InAl4AsSb3P (space group Cm) | HSE06 | E_f: -0.4 eV/atom
AlAgMg6 (space group I4/mmm) | SG4 (remark: doubtful: it includes the strain energy of another functional's geometry) | E_f: 0.0 eV/atom
NiSrGe2 (space group R-3m) | LDA (remark: doubtful: it includes the strain energy of another functional's geometry) | E_f: -0.6 eV/atom
SnMn (space group P6/mmm) | HSE06 (remark: doubtful: it includes the strain energy of another functional's geometry) | E_f: 0.1 eV/atom
HgZn3Se2Te2 (space group Amm2) | HSE06 | E_f: -0.6 eV/atom
GaIn5PAs5 (space group Cm) | r2SCAN | E_f: -0.4 eV/atom
GaAu2Mg3Ca2 (space group Cm) | SOGGA (remark: doubtful: it includes the strain energy of another functional's geometry) | E_f: -0.5 eV/atom
Sn2SiGe4C (space group Pm) | r2SCAN | E_f: 0.3 eV/atom
Cd4Mg2SSe5 (space group P1) | r2SCAN | E_f: -1.0 eV/atom
disilicon carbide (space group P2/m) | BLYP (remark: doubtful: it includes the strain energy of another functional's geometry) | E_f: 0.2 eV/atom
ZrTi2Co3Cu6 (space group Fmmm) | LDA (remark: doubtful: it includes the strain energy of another functional's geometry) | E_f: -0.2 eV/atom
InAl3P2As2 (space group R3m) | MACE-MPA-0+D3(BJ) (machine-learned potential) | E_f: -0.4 eV/atom
Al2W3NbN6 (space group R3) | r2SCAN | E_f: -0.7 eV/atom
TiZr2HfO8 (space group C222) | SevenNet-l3i5 (machine-learned potential) | E_f: -3.3 eV/atom
Ga2NiRhSr (space group I-4m2) | PET-OMat-S (machine-learned potential) | E_f: -0.5 eV/atom
TaRb3Se3Te (space group Cmc2_1) | r2SCAN | E_f: -1.3 eV/atom
Sn2ZrSSe5 (space group Cm) | PET-OMat-S (machine-learned potential) (remark: doubtful: it includes the strain energy of another functional's geometry) | E_f: -0.6 eV/atom
TaZrHfSe6 (space group R3) | rev-vdW-DF2 | E_f: -1.1 eV/atom
VTeI (space group P2_1/m), two-dimensional (2D) nanosheet, 1 layer | PET-OMat-S+D3(BJ) (machine-learned potential) | E_f: -0.4 eV/atom
HfTiC2 (space group R3m) | r²SCAN+rVV10 (remark: doubtful: it includes the strain energy of another functional's geometry) | E_f: -1.1 eV/atom
AlGaIn2Te4 (space group C2) | r2SCAN | E_f: -0.4 eV/atom
In2Sb4S8ClF (space group Cm) | r²SCAN+D3(BJ) | E_f: -0.7 eV/atom
Al5CoRh4 (space group P4/mmm) | MS-PBEl (remark: doubtful: it includes the strain energy of another functional's geometry) | E_f: -1.1 eV/atom
ordered CaGa1.5Al0.5 (space group Cm) | LDA (remark: doubtful: it includes the strain energy of another functional's geometry) | E_f: -0.5 eV/atom
Au4Ca5Ge (space group P4/mmm) | optB88-vdW (remark: doubtful: it includes the strain energy of another functional's geometry) | E_f: -0.8 eV/atom
Ag2PtBa4 (space group C2/m) | r²SCAN+D3(BJ)-ATM | E_f: -0.4 eV/atom
Cd3Zn5S2Se4Te2 (space group Cm) | MACE-MPA-0 (machine-learned potential) | E_f: -0.6 eV/atom
Cs2H4AsPO8 (space group C2) | HSE06 | E_f: -1.7 eV/atom
silver aluminum telluride (space group P2_1/c) | PBEsol | E_f: -0.3 eV/atom
Pt3TeS5 (space group Cm) | HSE06+D3(BJ) (remark: doubtful: it includes the strain energy of another functional's geometry) | E_f: -0.5 eV/atom
Fe8Pt2NiPd (space group C2/m) | PBEsol | E_f: 0.0 eV/atom
Ga3VTi4 (space group I4/mcm) | r2SCAN (remark: doubtful) | E_f: -0.5 eV/atom